Simulation summary

| crystal | space group | case | functional | remark | magnetic moment [μB/atom] |
|---|---|---|---|---|---|
| calcium iron oxide (CaFeO2) | P4/mmm | - | rMS-RPBEl | - | 0.87 |
| copper(I) chromite | P6_3/mmc | -0.75% biaxial strain in the (0001) plane | TM | - | 0.75 |
| CrRu2ZnN | P4/mmm | - | HSE06 hybrid DFT | - | 0.51 |
| intermetallic FeRhPtNi | Pmmm | - | r2SCAN meta-GGA | - | 1.33 |
| intermetallic CrCu3Al2 | Cmmm | - | DFT (PBEsol) | - | 0.56 |
| intermetallic HfCr2In | P4/mmm | - | OFR2 | not the ground state | 1.21 |
| intermetallic CrAu2Ni | I-4m2 | - | r2SCAN meta-GGA | - | 0.00 |
| intermetallic Pd5Ni4 | Immm | spins alternating (100) planes | r2SCAN meta-GGA | - | 0.00 |
| intermetallic Ru2Ir9Co | P4/mmm | at 3 GPa | DFT (PBEsol) | - | 0.05 |
| Mg2Co2Ga | Immm | - | DFT (PBEsol) | - | 0.21 |
| intermetallic MnPd4CuGa2 | P4/mmm | at 6 GPa | LDA+SOC | - | 0.00 |
| rock-salt neptunium phosphide | - | - | DFT (PBEsol) | - | 1.79 |